Computed values

formula; symmetry; method; remark; formation energy from the elements [eV/atom]; experiment
Au₂AlBSe₄; I-4, No. 82; AM05; -; -0.14; -
HgAl₄As₄S; R3m, No. 160; MACE-MPA-0 (machine-learned potential); -; -0.44; -
HfTiCN; P-6m2; PET-MAD-S 1.6 (machine-learned potential); -; -1.34; -
BaPbSe₂; R-3m, No. 166; DFT (PBEsol); -; -1.27; -
CaAuHg3; I4mm; DFT-LDA; doubtful: it includes the strain energy of another functional's geometry; -0.38; -
CuZn₂BS₄; I-4, No. 82; HSE06 hybrid DFT; -; -0.69; -
VWS₄; Amm2, No. 38; r2SCAN+D3(BJ); -; -1.05; -
HfNbSi₂CGe₃; Cm, No. 8; MACE-MPA-0 (machine-learned potential); -; 0.05; -
V₃Sn; P4/mmm, No. 123; BEEF-vdW; -; -0.02; V3Sn (cubic, Pm-3n): formation enthalpy -66.9 kJ/mol (298 K)
Rb₂Cd₂F₄BrCl; I4mm, No. 107; PET-MAD-S 1.6 (machine-learned potential); -; -2.34; -
BaCaTe2; P4/mmm; HSE06 hybrid DFT; -; -1.86; -
Sc₂Al; I4/mmm, No. 139; HSE06 hybrid DFT; -; -0.34; -